crystal; symmetry; case; functional; remark; result
amorphous 3:1:2 indium-gallium-zinc oxide; -; "O atom (bonded to 1 In, 1 Ga and 1 Zn; 2.48 Å from the defect) at interstitial H (charge +1; as a hydroxyl; nearest metals Zn at 2.3 Å, Zn at 2.5 Å, Zn at 2.8 Å, Ga at 3.1 Å and Zn at 3.1 Å)"; r2SCAN; "such values missed their lab check; a learned potential made the glass"; "nuclear quadrupole coupling constant C_Q of ¹⁷O 4.89 MHz; η (EFG) 0.18"
cubic ordered Mg0.75Cd0.25Te; P-43m, #215; Co substitutional on Mg (Co_Mg), alloy with an ordered atomic arrangement; r2SCAN+rVV10; -; "Co–Te nearest-neighbour bond length for charge +1 2.58 Å; Co off-site displacement, q = +1 0.01 Å; Co–Te nearest-neighbour bond length for charge 0 2.62 Å; Co off-site displacement, q = 0 0.01 Å; Co–Te nearest-neighbour bond length for charge -1 2.60 Å; Co off-site displacement, q = -1 0.14 Å"
bare monoclinic HfO2(-111); -; "surface O atom (bonded to 2 Hf, and to Br of the adsorbate; 0.1 Å above the adsorbate-free surface's top heavy atom) beside reacted Br2 (split into Br (on Hf) and Br (on O)), coverage 0.76 per nm²"; r2SCAN on r2SCAN+rVV10 geometries; "other products may be lower; less sure, as electrons probably drifted into a level that the hole pulls down"; Bader charge on O in the core-hole state, including the charge of the hole -0.65 e
hexagonal WC; P-6m2, #187; Fe diffusion by exchange with a vacancy, substitutional on the W site, paired with a W vacancy, chemical potentials limited by the elemental phases or spontaneous vacancy formation, competing compounds neglected; PBEsol on r2SCAN geometries; "the same calculation in r2SCAN missed its lab check; diffusion in real samples may be far faster"; "diffusion activation energy at the equilibrium vacancy concentration under W-rich conditions 10.37 eV; diffusion activation energy at the equilibrium vacancy concentration under C-rich conditions 9.88 eV"
InP (F-43m) with B on 3.12% of the In sites (6.1×10²⁰ cm⁻³); -; periodic array of neutral dopants, at the undoped r2SCAN+rVV10 lattice, no spin-orbit coupling; r2SCAN; not checked against measurements; "ΔEC on doping, lowest sublevel of the split edge -0.162 eV; spectral weight of the lowest CBM-derived level 87 %; conduction band edge shift ΔEc on doping (second-lowest split level) 0.552 eV; spectral weight of the second-lowest sublevel of the split CBM 11 %"
4H-SiC(0001), with one H on each top Si atom, after replacing 12.2 H per nm² by Br; -; removal of one surface atom as CBr4(g), 0.98 nm² cell; r2SCAN+rVV10; "not checked against measurements; a rebuilt layer, which a real surface needn't reach; an upper bound; on the hexagonally stacked one of this polytype's two terraces"; lowest removal energy found among the sites, with any ligands supplied by the surface 5.33 eV
single Zn atom adsorbed at an A-type, square-microfaceted step of Rh(111); -; -; transition-state theory on PBEsol; "the same calculation in r2SCAN+rVV10 missed its lab check on barriers; only a scale, as the barrier is under 3 kT"; "terrace site-to-site jump frequency per path at 250 °C 1.6e+11 s⁻¹; terrace site-to-site jump frequency per path at 400 °C 2.8e+11 s⁻¹"
isolated slab with 6 metal-atom layers built from bulk P21/c ZrO2 in the (001) orientation; -; 2×1 surface cell, unpassivated, 2 N substituting O plus 1 O vacancy per 54 Å² cell, dopants in the outermost cation layer; one-shot HSE06 on r2SCAN+rVV10 orbitals and geometries; "not checked against measurements; the k-mesh can miss a band edge"; "ionisation potential of the dopant-side surface 7.40 eV; energy from the valence band maximum to the vacuum level at the far face 8.12 eV; electron affinity (EA) at the face closest to the dopants 2.74 eV; EA (far face) 3.46 eV; computed band gap Eg (counting any surface states) 4.66 eV"
gaseous BMe2(hfac); -; name: (hexafluoroacetylacetonato)dimethylborane; binary-encounter-Bethe (BEB) theory on Hartree-Fock orbitals with an ωB97M-V threshold; not checked against measurements; "Maxwellian electron-impact ionization rate coefficient at Te = 2 eV 1.8e-16 m³/s; Maxwellian electron-impact ionization rate coefficient at Te = 3 eV 1.8e-15 m³/s; Maxwellian electron-impact ionization rate coefficient at Te = 5 eV 1.5e-14 m³/s; Maxwellian electron-impact ionization rate coefficient at Te = 10 eV 1e-13 m³/s"
wurtzite GaN; -; In–F defect pair (In_Ga–F_i), charge -1, Cs symmetry, local vibrational mode: the 3rd highest of 7 found about its light atoms, mostly of atoms other than the defect's F; HSE06 at r2SCAN's lattice; further local modes may be missing; harmonic wavenumber ν̃ 793 1/cm
free-standing monolayer 1H-MoS2 with one Nb_Mo substitutional defect and one adsorbed Cs atom; -; at the first-order saddle point of the penetration path; r2SCAN+rVV10; -; "atom–sheet distance, measured from the sheet's mid-plane 0.00 Å; net Bader charge of Cs 0.56 e; Hirshfeld spin population of Cs, N↑ − N↓ 0.00 Bohr magnetons; total magnetisation 0.0 Bohr magnetons; shortest Cs-Nb distance 2.48 Å; shortest Cs-S distance 2.74 Å"
BN; F-43m; vanadium (V, which isn't a vacancy) on B's site, charge -1, spin 3/2, about C3v symmetry, nucleus: N with 3 B at 1.50 to 1.51 Å and 1 V at 1.86 Å, 1.86 Å from the atom with the most spin, mean of 3 alike; r2SCAN on HSE06 geometries; in a test radical the isotropic part was over 25% off the all-electron value; "isotropic hyperfine parameter A_iso of ¹⁴N -2.16 MHz; ¹⁴N dipolar HFCC A_dip (A∥ = A_iso + 2A_dip) -0.27 MHz"
CH4* → CH3* + H* step on an Ir(211) surface pre-dosed with 8.2 CH3 per nm²; -; 1.09 nm² surface supercell; harmonic transition-state theory on optB88-vdW//rev-vdW-DF2; "the same calculation in rev-vdW-DF2 missed its lab check on clean surfaces' barriers; the barrier may be too high, as the path starts above the reactants' lowest state"; "log10 of the forward rate constant in s⁻¹ at 200 °C -5.0; log10 of the forward rate constant in s⁻¹ at 300 °C -2.5; log10 of the forward rate constant in s⁻¹ at 400 °C -0.8; log10 of the backward rate constant in site⁻¹ s⁻¹ at 300 °C and unit coverages 8.1; base-10 logarithm of the reaction probability per incident gas molecule at 300 °C, if not blocked by the layer -13.4"
amorphous 5:1:6 indium-gallium-zinc oxide; -; O atom (bonded to 1 In and 3 Zn at 1.89 to 2.29 Å), undefected host, quenched structure no. 5; LAK on r2SCAN geometries; "such values missed their lab check; a learned potential made the glass"; nuclear quadrupole coupling constant C_Q of ¹⁷O 2.38 MHz
β-Si3N4(0001) slab terminated by 6.0 NH2 and 6.0 NH per square nanometer of surface; -; "N atom (in a molecule with no bond to the surface; bonded to 2 N; accepting an H bond from N) of intact adsorbed benzotriazole, surface concentration Γ = 0.67 nm⁻²"; r2SCAN ΔSCF on r2SCAN+rVV10 geometries; its lab check passed, but had no case like this; "N 1s BE (vs. E_vac of the adsorbate-free surface, one-point calibration to experiment) 404.47 eV; EB(N 1s) − EB(substrate N 1s) 4.05 eV; N 1s initial-state shift vs. the substrate line 3.52 eV; relaxation contribution to the N 1s chemical shift with respect to the substrate peak 0.53 eV"
amorphous 1:4:1 indium-gallium-zinc oxide; -; O atom (neighbours Ga at 1.79 Å (which has 4 O), Ga at 1.95 Å (5 O), Zn at 1.97 Å (4 O)), undefected host, quenched structure no. 6; LAK ΔSCF on r2SCAN geometries; "not checked against measurements; a learned potential made the glass"; O 1s XPS binding energy shift vs. the mean over O atoms in the defect-free film -0.33 eV
adsorbed CoCl on CoAl(110) (mixed Al/Co termination, H precoverage 6.6 nm⁻²); -; 0.91 nm² surface supercell; rev-vdW-DF2; "this method missed its lab check on clean surfaces; the program warned about an electronic state"; shift in adsorption energy vs. the clean surface (positive if weaker) 0.13 eV
cubic RuSi; Pm-3m, #221; (110)[001] shear at a constant hydrostatic pressure of 8 GPa, other stress components relaxed, stress and strain relative to the hydrostatic state; r2SCAN; "not checked against measurements; approximate; only a few wavevectors were tested"; "σ_true at first loss of stability (by phonon softening) 13.7 GPa; engineering shear strain at the onset of instability 12.8 %"
zinc blende ZnO with Mn on 33.3% of the cation sites; -; stress-free, one quasi-random Zn32Mn16O48 cell; r2SCAN+rVV10; an electronic state is unsure; "average Bader charge of Zn 1.27 e; average Bader charge of Mn 1.42 e; average Bader charge of O -1.32 e"
GaAs; F-43m, #216; ordered alloy with Sn substituting for 1 of 8 Ga atoms, electrically neutral F-43m cell of Ga7SnAs8, tensile test along [111], fully relaxed apart from the imposed strain; r2SCAN; -; "min. Ga-As distance at max. stress (neighbors defined at zero strain) 2.47 Å; maximum Ga–As bond length at peak stress (bonds as defined in the unstrained crystal) 2.95 Å; min. Sn-As distance at max. stress (neighbors defined at zero strain) 2.65 Å; maximum Sn–As bond length at peak stress (bonds as defined in the unstrained crystal) 2.94 Å"
RuF5* → RuF4* + F* on Ru(0001) already carrying 9.8 × 10¹⁴ O adatoms/cm²; -; 1.02 nm² surface supercell; optB88-vdW//rev-vdW-DF2; the same calculation in rev-vdW-DF2 missed its lab check on clean surfaces' barriers; "forward activation barrier from the adsorbed reactant 0.99 eV; apparent activation energy relative to the gas-phase reactant -1.30 eV"
otherwise adsorbate-free Ge(001)-(2×1); -; "reaction SnH2* → SnH* + H* (decomposition of an adsorbed fragment; the group's H moves to a surface Ge atom that is bonded to its site) bridging neighbouring atoms of two dimers in one row (Ge and Ge), surface cell area 2.56 nm²"; RPBE//r2SCAN+rVV10; "not checked against measurements; a state with two lone dangling bonds may have a lower, spin-polarized form; the surface rearranged as it relaxed"; reaction energy ΔE -0.67 eV
amorphous ternary oxide containing indium and zinc in a mole ratio of 5 to 1; -; "In atom (bonded to 5 O; to 6 O without the defect; 2.34 Å from the defect) at an O vacancy holding two H (charge 0; as two H on metals; the missing O was bonded to 3 In; nearest metals In at 1.8 Å, In at 2.2 Å, In at 2.3 Å, In at 3.1 Å and In at 3.3 Å)"; LAK on r2SCAN geometries; "such values missed their lab check, which had only other elements; a learned potential made the glass; includes a lasting rearrangement of the glass"; ¹¹⁵In nuclear quadrupole coupling constant (C_Q) -98 MHz
O-vacancy defect near the interface of an amorphous ZrO2 film on amorphous SiO2; -; 2.0 Å deep in the a-ZrO2 layer measured from interface 2, bonded to 3 Zr; HSE06; "one site in one model; a metastable level; the glass itself may hold the carrier; not converged with the cell's size; a lower structure may be missing; this method missed its lab check; includes rebonding"; "charge transition level above the a-ZrO2 VBM for +1 → +2, at the fixed geometry of the initial charge state 2.96 eV; E(q = +2, geometry of q = +1) − E(q = +2, relaxed geometry) 2.05 eV; mass-weighted atomic displacement on charge capture or emission, ΔQ (+2/+1) 8.6 amu^½ Å"
rutile GeO2; -; Al–N defect pair (Al_Ge–N_O), charge +4, C1 symmetry, local vibrational mode: the 2nd highest of 4 found about its light atoms, an asymmetric O-N-O stretch; PBEsol at r2SCAN's lattice; "its lab check passed, but had no case like this; the defect has a further local mode, which wasn't calculated; further local modes may be missing"; harmonic wavenumber ν̃ 1160 1/cm
reaction HI* → H* + I* on Mo(110) precovered with 1.7 PhEt per nm²; -; 1.75 nm² cell, PhEt: ethylbenzene; rev-vdW-DF2; "this method missed its lab check on clean surfaces' barriers; the search may have missed a lower arrangement of the layer; the saddle is mainly another motion than the bond's breaking"; "forward activation barrier from the adsorbed reactant 0.03 eV; reverse reaction barrier with respect to separately adsorbed products 2.56 eV"
Si0.5Ge0.5(100)(2×1) with one H per dimer atom; -; etch step Cl2(g) → Cl (on a further Ge) + Cl (on a further Si), with the surface's Si-Ge parted (the first reaction of Cl2 near the Si-Ge dimer bond of (*Ge)2(*GeH)SiH), near the site: one Ge atom starts bonded to H at 1.54, Si at 2.40, Si at 2.41, Si at 2.44 Å, 1.22 nm² cell; transition-state theory on rev-vdW-DF2//r2SCAN+rVV10; "r2SCAN+rVV10 missed its lab check on barriers; another bond may react more easily; one random arrangement of the alloy"; "common logarithm of the reaction frequency per free site in s⁻¹ at 25 °C, gas supplied at 1 Torr 2.9; common logarithm of the reaction frequency per free site in s⁻¹ at 250 °C, gas supplied at 1 Torr 2.7; common logarithm of the reaction frequency per free site in s⁻¹ at 600 °C, gas supplied at 1 Torr 2.7; log10 k (k in s⁻¹) at 25 °C, starting from the adsorbed state 8.9; log10 k (k in s⁻¹) at 250 °C, starting from the adsorbed state 10.2; log10 k (k in s⁻¹) at 600 °C, starting from the adsorbed state 10.9"
aqueous species SiF3–SiH2SiH3; -; bond at the dash intact, prior to any attack; B3LYP-D4/C-PCM; -; r(Si–Si_leaving) 2.327 Å
bare GaAs(110) surface; -; "reaction Ga(CH3)3(g) → Ga(CH3)2* + CH3* (dissociative adsorption; Ga(CH3)2 goes to the Sb atom and CH3 to the Ga atom) at two bonded surface atoms (bare Ga and bare Sb), surface cell area 1.35 nm²"; HSE06-D3(BJ)//r2SCAN+rVV10; not checked against measurements; "adsorption energy prior to reaction, negative for binding -1.03 eV; reaction energy relative to the separated reactants -1.44 eV"
single Y adatom on the Au(100) surface; -; -; r2SCAN+rVV10; "this method missed its lab check on barriers; the adatom is metastable, as it's lower once it enters or rearranges the surface"; "Ea for hopping along the fast-diffusion direction 0.763 eV; exchange diffusion barrier with a surface atom 0.088 eV"
reaction Ti(CH3)2(Cp)* → Ti(CH3)(Cp)* + CH3* on Si-terminated TiSi(210) (axes b < c < a); -; -; optB88-vdW//rev-vdW-DF2; this method puts whole depositions too far uphill; energy of reaction with all species adsorbed separately -0.14 eV
cubic AuAl2; Fm-3m, #225; He bound to the Al vacancy, He with 7 Al and 6 Au neighbors; r2SCAN; "not checked against measurements; a site further from the vacancy may bind it more"; "Eb of interstitial He to the vacancy (no ZPE, Eb > 0 for attraction) 0.03 eV; interstitial He–vacancy binding energy including zero-point energy (positive = attractive) 0.04 eV"